With DFT-r2SCAN, we obtain for orthorhombic RhPd3Si2 (Pmc21) a partial DOS of Rh 4d states at E_F per eV and Rh atom of 0.45, a partial DOS of Pd 4d states at E_F per eV and Pd atom of 0.13 and a partial DOS of Si 3p states at E_F per eV and Si atom of 0.19. With r²SCAN+rVV10, we obtain for monoclinic FeTaTe2 (P21/c) a m(Fe) of 2.37 Bohr magnetons and a m(Ta) of -0.23 Bohr magnetons. Calculations on orthorhombic Mo3IrB3 (Cmcm) with DFT-r2SCAN yield a Bader volume averaged over Mo sites of 12.6 Å^3, a Bader volume averaged over Ir sites of 16.1 Å^3 and a Bader volume averaged over B sites of 7.7 Å^3. Calculations on monoclinic Tl2CaUSe4 (P2/m) with r²SCAN+rVV10 shifted to the HSE06 gap yield a refractive index at 589 nm for light polarized at 40° to a of 2.66, a RI at 589 nm (along b) of 2.78 and a n at 589 nm along the indicatrix axis 23° from the crystallographic c axis of 2.78. With r²SCAN+U, we obtain for rhombohedral LiMn3(HSeO3)6(SeO3)2 (R-3) an energy above the convex hull of 0.0 meV atom⁻¹ and a mass density of 3.70 g/cm³. With r²SCAN+rVV10, we obtain for triclinic C21H14FIO2S (P-1) a Bader volume averaged over C sites of 10.5 Å^3, a Bader volume averaged over H sites of 6.6 Å^3, a Bader volume averaged over O sites of 15.6 Å^3, a Bader volume averaged over S sites of 14.8 Å^3, a Bader volume averaged over I sites of 46.0 Å^3 and a Bader volume averaged over F sites of 16.0 Å^3. With DFT-r2SCAN, we obtain for monoclinic V6CS2 (C2/m) a shortest V–C bond length of 2.01 Å and a shortest V–S bond length of 2.34 Å. With r²SCAN+rVV10, we obtain for monoclinic Mn2TiS6 (C2/m) a band gap pressure coefficient of -86.9 meV/GPa, a theoretical band-gap deformation potential dE_g/d ln V of 2.62 eV, a theoretical slope of the minimum direct gap vs. ln(V/V_0) of 2.62 eV, a d ln μ/d ln V of the magnetic moment μ of 0.25 and a B of 30.2 GPa.